Rh₃Ni₃MgP₄ (space group P-6m2) / r²SCAN / electrons per atom (filled shells, Ni 3d) 8.9 / band centre from the Fermi level (filled shells, Ni 3d) -2.52 eV / electrons per atom (filled shells, Rh 4d) 8.2 / band centre from the Fermi level (filled shells, Rh 4d) -3.46 eV / electrons per atom (filled shells, P 3p) 3.7 / band centre from the Fermi level (filled shells, P 3p) -5.37 eV
Rb2Ca(SeO3)2 (space group R-3m) / r²SCAN / electrons per atom (filled shells, Rb 4p) 6.0 / band centre from the valence band top (filled shells, Rb 4p) -9.12 eV / electrons per atom (filled shells, Se 4p) 2.2 / band centre from the valence band top (filled shells, Se 4p) -4.59 eV / electrons per atom (filled shells, O 2p) 5.0 / band centre from the valence band top (filled shells, O 2p) -2.24 eV
RbNaGeF6 (space group P312) / r²SCAN / electrons per atom (filled shells, Rb 4p) 6.0 / band centre from the valence band top (filled shells, Rb 4p) -6.08 eV / electrons per atom (filled shells, Ge 4s) 0.5 / band centre from the valence band top (filled shells, Ge 4s) -5.97 eV / electrons per atom (filled shells, Ge 4p) 0.7 / band centre from the valence band top (filled shells, Ge 4p) -3.22 eV
CoLa₂Si (space group P2₁/m) / r²SCAN / electrons per atom (filled shells, Si 3p) 3.0 / band centre from the Fermi level (filled shells, Si 3p) -2.32 eV
WMgO₄ (space group C2/c) / r²SCAN / electrons per atom (filled shells, W 5d) 3.0 / band centre from the valence band top (filled shells, W 5d) -4.01 eV / electrons per atom (filled shells, O 2p) 5.0 / band centre from the valence band top (filled shells, O 2p) -2.30 eV
InSc₆As₂Te₃ (space group C2/m) / r²SCAN / electrons per atom (filled shells, Te 5p) 4.7 / band centre from the Fermi level (filled shells, Te 5p) -4.01 eV
hcp Al (space group P63/mmc) / r²SCAN / electrons per atom (filled shells, Al 3p) 2.0 / band centre from the Fermi level (filled shells, Al 3p) -4.56 eV
Bi₅Ca₈I (space group I-4) / r2SCAN+rVV10 / electrons per atom (filled shells, Bi 6s) 1.8 / band centre from the valence band top (filled shells, Bi 6s) -10.22 eV / electrons per atom (filled shells, Bi 6p) 4.9 / band centre from the valence band top (filled shells, Bi 6p) -1.65 eV / electrons per atom (filled shells, I 5p) 5.7 / band centre from the valence band top (filled shells, I 5p) -5.01 eV
NiFeMo₂ (space group P4/mmm) / r²SCAN / electrons per atom (filled shells, Mo 4d) 5.4 / band centre from the Fermi level (filled shells, Mo 4d) -2.82 eV / electrons per atom (filled shells, Fe 3d) 6.7 / band centre from the Fermi level (filled shells, Fe 3d) -2.61 eV / electrons per atom (filled shells, Ni 3d) 8.7 / band centre from the Fermi level (filled shells, Ni 3d) -2.27 eV
CuCaSrGe₂Si (space group Fmmm) / r²SCAN / electrons per atom (filled shells, Cu 3d) 9.8 / band centre from the Fermi level (filled shells, Cu 3d) -3.39 eV / electrons per atom (filled shells, Ge 4s) 1.5 / band centre from the Fermi level (filled shells, Ge 4s) -8.96 eV / electrons per atom (filled shells, Ge 4p) 3.5 / band centre from the Fermi level (filled shells, Ge 4p) -2.89 eV
Rh₃GaSr₈O₁₆ (space group I-42m) / r²SCAN / electrons per atom (filled shells, Ga 4s) 0.5 / band centre from the Fermi level (filled shells, Ga 4s) -6.85 eV / electrons per atom (filled shells, Ga 4p) 0.7 / band centre from the Fermi level (filled shells, Ga 4p) -4.53 eV / electrons per atom (filled shells, Rh 4d) 6.9 / band centre from the Fermi level (filled shells, Rh 4d) -3.80 eV
SnGa₂Mg₈ (space group C2/m) / r²SCAN / electrons per atom (filled shells, Sn 5p) 4.3 / band centre from the Fermi level (filled shells, Sn 5p) -2.85 eV
ZrHg₃Se₂F₆ (space group P-3m1) / r²SCAN / electrons per atom (filled shells, Hg 5d) 9.9 / band centre from the valence band top (filled shells, Hg 5d) -4.66 eV / electrons per atom (filled shells, Zr 4d) 1.5 / band centre from the valence band top (filled shells, Zr 4d) -3.33 eV / electrons per atom (filled shells, Se 4p) 4.6 / band centre from the valence band top (filled shells, Se 4p) -1.12 eV
CsTlSiS3 (space group P-1) / r2SCAN+rVV10 / electrons per atom (filled shells, Cs 5p) 6.0 / band centre from the valence band top (filled shells, Cs 5p) -7.66 eV / electrons per atom (filled shells, Tl 6s) 1.9 / band centre from the valence band top (filled shells, Tl 6s) -3.74 eV / electrons per atom (filled shells, Tl 6p) 0.9 / electrons per atom (filled shells, Si 3p) 2.2
AuSbCl₆ (space group P-1) / r2SCAN+rVV10 / electrons per atom (filled shells, Au 5d) 9.6 / band centre from the valence band top (filled shells, Au 5d) -1.96 eV / electrons per atom (filled shells, Sb 5s) 1.3 / band centre from the valence band top (filled shells, Sb 5s) -10.77 eV / electrons per atom (filled shells, Sb 5p) 2.2 / electrons per atom (filled shells, Cl 3p) 5.3
PuU₂Na₃N₆ (space group C2/m) / r²SCAN / electrons per atom (filled shells, U 6d) 1.9 / band centre from the valence band top (filled shells, U 6d) -3.76 eV / electrons per atom (filled shells, U 5f) 2.6 / band centre from the valence band top (filled shells, U 5f) -2.07 eV / electrons per atom (filled shells, Pu 6d) 1.7 / band centre from the valence band top (filled shells, Pu 6d) -3.34 eV
Mg3[BPO4(OH)3]2·6H2O (space group P-1) / r2SCAN+rVV10 / electrons per atom (filled shells, H 1s) 0.4 / band centre from the valence band top (filled shells, H 1s) -6.63 eV / electrons per atom (filled shells, B 2p) 1.1 / band centre from the valence band top (filled shells, B 2p) -5.63 eV / electrons per atom (filled shells, P 3p) 1.1 / band centre from the valence band top (filled shells, P 3p) -4.67 eV
C₁₅H₁₁FO (space group P-1) / r2SCAN+rVV10 / electrons per atom (filled shells, F 2p) 5.3 / band centre from the valence band top (filled shells, F 2p) -6.01 eV
GaK₃F₆ (space group P2₁/c) / r²SCAN / electrons per atom (filled shells, K 3p) 6.0 / band centre from the valence band top (filled shells, K 3p) -9.36 eV / electrons per atom (filled shells, Ga 4s) 0.4 / band centre from the valence band top (filled shells, Ga 4s) -4.15 eV / electrons per atom (filled shells, Ga 4p) 0.6 / band centre from the valence band top (filled shells, Ga 4p) -2.31 eV
BaYAgS3 (space group Cmcm) / r²SCAN / electrons per atom (filled shells, Ag 4d) 9.8 / band centre from the valence band top (filled shells, Ag 4d) -3.77 eV / electrons per atom (filled shells, Ba 5p) 6.0 / band centre from the valence band top (filled shells, Ba 5p) -12.56 eV / electrons per atom (filled shells, Y 4d) 1.8 / electrons per atom (filled shells, S 3p) 5.0
GaCuZrGe (space group P4/nmm) / r²SCAN / electrons per atom (filled shells, Zr 4d) 3.2 / band centre from the Fermi level (filled shells, Zr 4d) -2.25 eV / electrons per atom (filled shells, Cu 3d) 9.7 / band centre from the Fermi level (filled shells, Cu 3d) -3.48 eV / electrons per atom (filled shells, Ga 4s) 1.1 / band centre from the Fermi level (filled shells, Ga 4s) -5.95 eV
YNi3Ga2 (space group P-62m) / r²SCAN / electrons per atom (filled shells, Ga 4p) 2.5 / band centre from the Fermi level (filled shells, Ga 4p) -3.28 eV
GaPd₂Y (space group P6₃/mmc) / r²SCAN / electrons per atom (filled shells, Ga 4p) 2.2 / band centre from the Fermi level (filled shells, Ga 4p) -2.98 eV
C₁₀H₁₈Cl₄N₄O₂W (space group C2/c) / r2SCAN+rVV10 / electrons per atom (filled shells, N 2p) 3.4 / band centre from the valence band top (filled shells, N 2p) -6.69 eV / electrons per atom (filled shells, H 1s) 0.6 / band centre from the valence band top (filled shells, H 1s) -6.81 eV / electrons per atom (filled shells, W 5d) 4.0 / band centre from the valence band top (filled shells, W 5d) -3.43 eV
Cu₄Ca₂GeSi₃ (space group P-4m2) / r²SCAN / electrons per atom (filled shells, Cu 3d) 9.7 / band centre from the Fermi level (filled shells, Cu 3d) -3.70 eV / electrons per atom (filled shells, Ge 4s) 1.6 / band centre from the Fermi level (filled shells, Ge 4s) -8.73 eV / electrons per atom (filled shells, Ge 4p) 3.2 / band centre from the Fermi level (filled shells, Ge 4p) -3.67 eV
AcSr₂NaO₄ (space group P2/m) / r²SCAN / electrons per atom (filled shells, Ac 6d) 1.2 / band centre from the valence band top (filled shells, Ac 6d) -1.86 eV / electrons per atom (filled shells, Ac 5f) 0.5 / band centre from the valence band top (filled shells, Ac 5f) -1.31 eV / electrons per atom (filled shells, O 2p) 5.1 / band centre from the valence band top (filled shells, O 2p) -1.29 eV
SnLa₆Sb₂Te₃ (space group C2/m) / r2SCAN+rVV10 / electrons per atom (filled shells, La 5d) 2.1 / electrons per atom (filled shells, La 4f) 0.2 / band centre from the Fermi level (filled shells, La 4f) -1.95 eV / electrons per atom (filled shells, Sn 5s) 1.3 / band centre from the Fermi level (filled shells, Sn 5s) -6.85 eV / electrons per atom (filled shells, Sn 5p) 3.0
Al₂GaTi₅ (space group I4/mmm) / r²SCAN / electrons per atom (filled shells, Al 3p) 2.5 / band centre from the Fermi level (filled shells, Al 3p) -2.98 eV
CuBO₂ (space group I-42d) / r²SCAN / electrons per atom (filled shells, Cu 3d) 9.9 / band centre from the valence band top (filled shells, Cu 3d) -0.99 eV / electrons per atom (filled shells, B 2p) 1.1 / band centre from the valence band top (filled shells, B 2p) -9.09 eV / electrons per atom (filled shells, O 2p) 4.8 / band centre from the valence band top (filled shells, O 2p) -6.55 eV
PaY₂Li₂Se₆ (space group C2/m) / r2SCAN+rVV10 / electrons per atom (filled shells, Y 4d) 1.8 / electrons per atom (filled shells, Pa 6d) 2.4 / electrons per atom (filled shells, Pa 5f) 1.8 / band centre from the valence band top (filled shells, Pa 5f) -1.08 eV / electrons per atom (filled shells, Se 4p) 4.7 / band centre from the valence band top (filled shells, Se 4p) -3.22 eV
TcLaBaN₄ (space group P2₁/m) / r²SCAN / electrons per atom (filled shells, Tc 4d) 4.6 / band centre from the valence band top (filled shells, Tc 4d) -3.91 eV / electrons per atom (filled shells, N 2p) 4.0 / band centre from the valence band top (filled shells, N 2p) -1.82 eV
CoK₆F₈ (space group R-3m) / r2SCAN+U / electrons per atom (filled shells, K 3p) 6.0 / band centre from the valence band top (filled shells, K 3p) -12.06 eV / electrons per atom (filled shells, Co 3d) 7.1 / band centre from the valence band top (filled shells, Co 3d) -2.10 eV / electrons per atom (filled shells, F 2p) 5.8 / band centre from the valence band top (filled shells, F 2p) -3.00 eV